First-principles data

With r2SCAN+rVV10, we obtain for a (100)-oriented surface of Ga3NiBa in I4mm (film 8.8 angstroms in thickness) (remark: doubtful: it includes the strain energy of another functional's geometry) a surface formation energy of 1.0 J/m^2.

Calculations on a (11-20)-oriented surface of SmRbSe2 in R-3m (film 4.3 angstroms in thickness) with DFT-r2SCAN yield a surface formation energy of 0.4 J/m^2.

With r2SCAN+rVV10, we obtain for a (11-20)-oriented surface of Y2SiSe in R-3m (film 12.1 angstroms in thickness) a surface formation energy of 1.5 J/m^2.

With r2SCAN+SOC, we obtain for a (111)-oriented surface of AuCu3-type Ir3U (film 11.6 angstroms in thickness) (remark: doubtful: it includes the strain energy of another functional's geometry) a surface formation energy of 2.2 J/m^2.

With DFT-r2SCAN, we obtain for the (11-20) surface of TiNbAlN in P-6m2 (4.5 Å film) a surface formation energy of 2.3 J/m^2.

With SevenNet-l3i5 (machine-learned potential), we obtain for a (100)-oriented surface of FeHfP in Pnma (film 12.4 angstroms in thickness) a surface formation energy of 1.9 J/m^2.

Calculations on a (110)-oriented surface of IrRuTaMg in F-43m (film 19.8 angstroms in thickness) with PET-OMAD-S (machine-learned potential) yield a surface formation energy of 2.3 J/m^2.

When Se (P3121) is measured, the mean surface energy is 0.291 J/m² (sessile drop). Calculations on the (111) surface of Se in Pm-3m (6.4 Å film) with DFT (LDA) yield a surface formation energy of 0.9 J/m^2.

With DFT-PBEsol, we obtain for a (110)-oriented surface of NiO2F in C2221 (film 4.0 angstroms in thickness) a surface formation energy of 0.7 J/m^2.

With DFT-r2SCAN, we obtain for a (100)-oriented surface of Y2NBi in P4/nmm (film 4.5 angstroms in thickness) a surface formation energy of 1.0 J/m^2.

With WC, we obtain for a (010)-oriented surface of BiWSc2O8 in Cmmm (film 10.3 angstroms in thickness) (remark: doubtful: it includes the strain energy of another functional's geometry) a surface formation energy of 0.6 J/m^2.

With DFT-HSE06, we obtain for a (001)-oriented surface of In5Ir2 in C2/c (film 7.6 angstroms in thickness) (remark: doubtful: it includes the strain energy of another functional's geometry) a surface formation energy of 1.0 J/m^2.

With DFT-r2SCAN, we obtain for a (0001)-oriented surface of hexagonal Pt3U (film 5.0 angstroms in thickness) a surface formation energy of 1.5 J/m^2.

With DFT-HSE06, we obtain for a (10-10)-oriented surface of SnPbS2 in P-3m1 (film 11.9 angstroms in thickness) (remark: doubtful: it includes the strain energy of another functional's geometry) a surface formation energy of 0.2 J/m^2.

With DFT-PBEsol, we obtain for a (001)-oriented surface of SnNiLaSi in Cmcm (film 4.3 angstroms in thickness) a surface formation energy of 1.3 J/m^2.

With DFT-PBEsol, we obtain for a (110)-oriented surface of SnFeMn2 in F-43m (film 4.2 angstroms in thickness) a surface formation energy of 1.9 J/m^2.